Computed values

rev-vdW-DF2 with spin-orbit coupling gives monolayer PtS2 on a polar monolayer of CuInP2S6 (√3×√3 on 1×1 cells, rotated by 30°, the polar layer strained to fit, as the polar layer's dipole switches from away from PtS2 to toward it) (remark: not checked against measurements) a conduction-band offset shift Δ[E$_{c}$(PtS$_{2}$) − E$_{c}$(polar layer)] of -0.899 eV and a mean electrostatic potential shift Δφ at the atoms of PtS$_{2}$ minus that at the atoms of the polar layer of 0.721 V. HSE06 on r²SCAN+rVV10 geometries predicts that 1L-WS$_{2}$ on polar 1L-CuInP$_{2}$S$_{6}$ (2×2 on 1×1 unit cells, polar layer strained to match, value with its dipole toward WS$_{2}$ minus value with it pointing away) (remark: not checked against measurements) has a conduction-band offset shift Δ[E$_{c}$(WS$_{2}$) − E$_{c}$(polar layer)] of -0.539 eV and a mean electrostatic potential shift Δφ at the atoms of WS$_{2}$ minus that at the atoms of the polar layer of 0.504 V.